Within r2SCAN+rVV10, CHF3 adsorbate on Si–CH3-functionalized α-cristobalite SiO2(101) (Si–CH3: 4.9 nm⁻²) (0.61 intact molecules per nm²) is found to have a nearest nonbonded approach of adsorbate H to surface O of 2.40 Å, a maximum change in C–F bond length upon adsorption of 0.004 Å and a maximum change in C–H bond length upon adsorption of -0.002 Å.